## clean monoclinic HfO<sub>2</sub>(-111) slab, surface O atom (bonded to 2 Hf, and to Cl of the adsorbate; 0.1 Å above the adsorbate-free surface's top heavy atom) beside reacted Cl2 (split into Cl (on O) and Cl (on Hf)), coverage 0.76 × 10¹⁴ cm⁻²
r²SCAN+rVV10 results
remark: other products may be lower
shortest bond length O-Hf: 2.24 Å
longest bond length O-Hf: 2.25 Å
bond length O-Cl (to the adsorbate): 1.68 Å